Compound & Functional & Remark & Result \\
\hline
marcasite-type NiSb$_2$(110) grown on tetragonal AlGaAs$_2$(112) [zincblende (110)] & r²SCAN+rVV10 & this method failed a lab check: work of separation & work of separation 0.998 J/m² \\
Fm-3m SrO(100) on F-43m AlAs(100) & r²SCAN+rVV10 & - & work of separation 1.31 J/m²; shortest distance across 1.78 Å; interface dipole -3.70 eV \\
orthorhombic PrScO$_3$(100) grown on cubic SrTiO$_3$(110) & r²SCAN+rVV10 & - & work of separation 2.95 J/m²; shortest distance across 1.98 Å; interface dipole -0.345 eV \\
I41/amd Sn(101) on C2/c Y2SiO5(20-1) & r²SCAN+rVV10 & this method failed a lab check: work of separation & work of separation 0.630 J/m² \\
cubic AlP(110) grown on cubic CdTe(110) & r²SCAN+rVV10 & - & work of separation 0.564 J/m²; shortest distance across 2.48 Å; interface dipole 0.579 eV \\
tetragonal Sn(101) grown on hexagonal Zr$_3$Al$_3$C$_5$(0001) & r²SCAN+rVV10 & - & work of separation 2.02 J/m²; shortest distance across 2.73 Å; contact potential 1.32 eV \\
tetragonal ZnSiAs$_2$(110) grown on bixbyite Gd$_2$O$_3$(110) & r²SCAN+rVV10 & - & work of separation 1.58 J/m²; shortest distance across 1.67 Å; interface dipole 2.91 eV \\
cubic BaMoO$_3$(110) grown on orthorhombic LaInO$_3$(100) & r²SCAN+rVV10 & this method failed a lab check: work of separation & work of separation 2.76 J/m² \\
Pm-3m YPt3(100) on Fm-3m Co2FeGa(100), fit 2 & r²SCAN+rVV10 & - & work of separation 5.36 J/m²; shortest distance across 2.59 Å; contact potential 1.09 eV \\
body-centered cubic Li(110) grown on tetragonal Nb$_5$Ge$_3$(211) & r²SCAN+rVV10 & - & work of separation 2.04 J/m²; shortest distance across 2.47 Å; contact potential -1.12 eV \\
tetragonal Ta$_2$Se(001) grown on tetragonal HgCdTe$_2$(001) [zincblende (100)] & r²SCAN+rVV10 & this method failed a lab check: work of separation & work of separation 0.367 J/m² \\
antiferroelectric PbZrO$_3$(001) grown on cubic CdS(100) & r²SCAN+rVV10 & - & work of separation 1.02 J/m²; shortest distance across 2.18 Å; interface dipole 0.0278 eV \\
P63/mmc Ti3Al(0001) on Fm-3m ZrO2(111) & r²SCAN+rVV10 & this method failed a lab check: work of separation & work of separation 2.55 J/m² \\
monoclinic NbSb$_2$(001) grown on hexagonal MnBi(10-10) & r²SCAN+rVV10 & - & work of separation 1.49 J/m²; shortest distance across 2.74 Å; contact potential -0.650 eV \\
stannite-type Ag$_2$ZnSnS$_4$(001) grown on orthorhombic Sb$_2$S$_3$(100) & r²SCAN+rVV10 & - & work of separation 0.369 J/m²; shortest distance across 2.54 Å; interface dipole 0.512 eV \\
orthorhombic NdRhO$_3$(100) grown on anosovite-type Ta$_3$N$_5$(001) & r²SCAN+rVV10 & - & work of separation 2.07 J/m²; shortest distance across 2.06 Å; interface dipole -0.217 eV \\
rutile-type RuO$_2$(110) grown on α-Co$_2$Si(100) & r²SCAN+rVV10 & - & work of separation 3.55 J/m²; shortest distance across 1.75 Å; contact potential 1.46 eV \\
Pm-3m FeRh(100) on Fm-3m CaO(100) & r²SCAN+rVV10 & this method failed a lab check: work of separation & work of separation 1.10 J/m² \\
I41/amd Sn(100) on P-3m1 CaMg2As2(0001), fit 3 & r²SCAN+rVV10 & this method failed a lab check: work of separation & work of separation 0.715 J/m² \\
bcc Cr(100) grown on tetragonal WSi$_2$(001) & r²SCAN+rVV10 & - & work of separation 4.03 J/m²; shortest distance across 2.29 Å; contact potential -0.804 eV \\
I-42d AgInSe2(110) on P-3m1 La2O2Se(0001) & r²SCAN+rVV10 & - & work of separation 0.615 J/m²; shortest distance across 2.07 Å; interface dipole 1.31 eV \\
Fm-3m Pt(111) on Pnna BiTaO4(010) & r²SCAN+rVV10 & this method failed a lab check: work of separation & work of separation 0.754 J/m² \\
face-centered cubic Au(100) grown on cubic LuMg(100), lattice match 2 & r²SCAN+rVV10 & - & work of separation 4.72 J/m²; shortest distance across 2.59 Å; contact potential 2.02 eV \\
trigonal MgCl$_2$(0001) grown on orthorhombic MoO$_3$(100) & r²SCAN+rVV10 & - & work of separation 0.134 J/m²; shortest distance across 3.09 Å; interface dipole 0.0197 eV \\